compound	symmetry	system	functional	result
trigonal WMo3N4	P-3m1	neutral Mo_W, 32-atom supercell	DFT (LDA)	DOS near EF (about ±0.4 eV) 0.411 states/eV per atom
4H-cadmium iodide	-	two-dimensional (2D) nanosheet, number of layers: 2	r2SCAN+D3(BJ)	energy of cleavage 0.20 J/m2
cadmium silicon phosphide (CdSiP2)	-	(11-20)-cut slab, thickness ≈ 8 Å, indices referred to the ordered cell, Sb substituted for the outermost P	AM05	calculated minimum direct band gap 0.595 eV
tetragonal AgCuZn2	P4/mmm	(110) face, 6.4 Å slab	DFT (PBE)	work function Φ 4.44 eV